Simulation summary

crystal, symmetry, system, theory, remark, result
CaPdSi, P2₁/c, "DFT-r2SCAN optimised structure, b_0 < a_0 < c_0", r2SCAN + Boltzmann transport with a constant mean free path, "this method missed its lab check; a component's sign depends on the scattering that is assumed; the bands' parts of the mean Hall coefficient nearly cancel, so unequal scattering could change even its sign", ordinary weak-field Hall coefficient at 295 K (negative if electron-like) (averaged over directions) 0.433 ×10⁻¹⁰ m³/C
half-Heusler MgCuBi, -, r²SCAN geometry, PBEsol + Boltzmann transport with a constant relaxation time, the same calculation in r2SCAN missed its lab check on Hall coefficients for a constant mean free path, ordinary weak-field Hall coefficient at 295 K (negative if electron-like) 1.30 ×10⁻¹⁰ m³/C
TaRhTe₄, Pmn2₁, "r2SCAN-relaxed structure, a < b < c", r2SCAN with spin–orbit coupling + Boltzmann transport with a constant relaxation time, "the same calculation in r2SCAN missed its lab check on Hall coefficients for a constant mean free path; without dispersion, so weakly bound layers or chains may lie too far apart; its Fermi surface is small, so slight doping could change this greatly; so anisotropic that a polycrystal's value can lie far from the mean", ordinary weak-field Hall coefficient at 295 K (negative if electron-like) (field along a) 561 ×10⁻¹⁰ m³/C; ordinary weak-field Hall coefficient at 295 K (negative if electron-like) (field along b) 267 ×10⁻¹⁰ m³/C; ordinary weak-field Hall coefficient at 295 K (negative if electron-like) (field along c) 88.9 ×10⁻¹⁰ m³/C; ordinary weak-field Hall coefficient at 295 K (negative if electron-like) (averaged over directions) 305 ×10⁻¹⁰ m³/C
D019 MgCd3, P63/mmc, r2SCAN structure, r2SCAN + Boltzmann transport with a constant mean free path, "this method missed its lab check; the bands' parts of the mean Hall coefficient nearly cancel, so unequal scattering could change even its sign", ordinary weak-field Hall coefficient at 295 K (negative if electron-like) (field along a) 1.49 ×10⁻¹⁰ m³/C; ordinary weak-field Hall coefficient at 295 K (negative if electron-like) (field along c) 1.00 ×10⁻¹⁰ m³/C; ordinary weak-field Hall coefficient at 295 K (negative if electron-like) (averaged over directions) 1.33 ×10⁻¹⁰ m³/C
PdSn₃, Cmce, "r²SCAN geometry, b < c < a setting", PBEsol + Boltzmann transport with a constant mean free path, the same calculation in r2SCAN missed its lab check, ordinary weak-field Hall coefficient at 295 K (negative if electron-like) (field along a) -3.58 ×10⁻¹⁰ m³/C; ordinary weak-field Hall coefficient at 295 K (negative if electron-like) (field along b) 2.43 ×10⁻¹⁰ m³/C; ordinary weak-field Hall coefficient at 295 K (negative if electron-like) (field along c) -1.86 ×10⁻¹⁰ m³/C; ordinary weak-field Hall coefficient at 295 K (negative if electron-like) (averaged over directions) -1.00 ×10⁻¹⁰ m³/C
RbIn₄, I4/mmm, r²SCAN geometry, LAK + Boltzmann transport with a constant mean free path, the same calculation in r2SCAN missed its lab check; a component's sign depends on the scattering that is assumed; so anisotropic that a polycrystal's value can lie far from the mean, ordinary weak-field Hall coefficient at 295 K (negative if electron-like) (field along a) 1.74 ×10⁻¹⁰ m³/C; ordinary weak-field Hall coefficient at 295 K (negative if electron-like) (field along c) 4.31 ×10⁻¹⁰ m³/C; ordinary weak-field Hall coefficient at 295 K (negative if electron-like) (averaged over directions) 2.60 ×10⁻¹⁰ m³/C
W₂NiB₂, Immm, cell setting with a < b < c, r2SCAN + Boltzmann transport with electron-phonon scattering, this method missed its lab check on Hall coefficients for a constant mean free path, ordinary weak-field Hall coefficient at 295 K (negative if electron-like) (field along a) 15.8 ×10⁻¹⁰ m³/C; ordinary weak-field Hall coefficient at 295 K (negative if electron-like) (field along b) -3.30 ×10⁻¹⁰ m³/C; ordinary weak-field Hall coefficient at 295 K (negative if electron-like) (field along c) 8.59 ×10⁻¹⁰ m³/C; ordinary weak-field Hall coefficient at 295 K (negative if electron-like) (averaged over directions) 7.02 ×10⁻¹⁰ m³/C; phonon-limited Hall mobility at 295 K (from the means over directions) 30 cm²/(V s)
Sc₅Si₃, P6₃/mcm, r²SCAN geometry, r2SCAN + Boltzmann transport with a constant mean free path, this method missed its lab check, ordinary weak-field Hall coefficient at 295 K (negative if electron-like) (field along a) -3.44 ×10⁻¹⁰ m³/C; ordinary weak-field Hall coefficient at 295 K (negative if electron-like) (field along c) -11.8 ×10⁻¹⁰ m³/C; ordinary weak-field Hall coefficient at 295 K (negative if electron-like) (averaged over directions) -6.22 ×10⁻¹⁰ m³/C